Computed values

OH-terminated amorphous SiO2 (4.1 OH nm⁻²), band of the C-H stretch of CH bonded to two C and Hf (5 modes per cell) at the reacting site before the step O-H* + O-Hf(C5H5)(NMe2)2* → (O)2Hf(C5H5)(NMe2)* + HNMe2 (earlier: HfCp(NMe2)3 binds at O-H and loses NMe2 as HNMe2), A_cell = 1.5 nm² / r2SCAN+rVV10 (remark: not checked against measurements; one small patch, and a learned potential made the glass) / infrared intensity I_⊥ (per cell, field perpendicular to the surface plane): 1.7 km/mol
H/Si(100)-(2×1) at 1 ML coverage (one H on each dimerized Si), band of the antisymmetric C-H stretch of CH2 bonded to two C (mixed with the antisymmetric C-H stretch of CH2 bonded to C and Si; one mode per cell) at the reacting site after the step Si-H* + Si(nPr)(OMe)3 → Si-Si(nPr)(OMe)2* + MeOH, A_cell = 1.2 nm² / rev-vdW-DF2 (remark: not checked against measurements; the product may have lower forms) / infrared intensity I_⊥ (per cell, field perpendicular to the surface plane): 1.4 km/mol